DFT results

Crystal & System & Theory & Remark & Leading-edge position of the O K-edge XAS at σ$_{abs}$ = 0.25 Mb [eV] & O K-edge XAS intensity-weighted average energy (IWAE, 528–548 eV) [eV] & Location of the 1st of 4 maxima in the O K-edge absorption cross-section [eV] & Absorption peak position E$_{peak}$ at the O K edge (peak 2 of 4) [eV] & Position of the 3rd of 4 oxygen K-edge X-ray absorption peaks [eV] & O K-edge XAS peak position (4th of 4 peaks) [eV] \\
\hline
amorphous-phase InGaZnO$_4$ & O atom (neighbours Ga at 1.83 Å (which has 4 O), Zn at 1.87 Å (4 O), In at 2.18 Å (6 O)), pristine structure from quench run 2, 1 eV line broadening, absolute energy scale set by the measured peak of ZnO & LAK with a full core hole on r2SCAN geometries & such values missed their lab check; a learned potential made the glass & 532.01 & 538.85 & 534.8 & 537.7 & 543.0 & 547.0 \\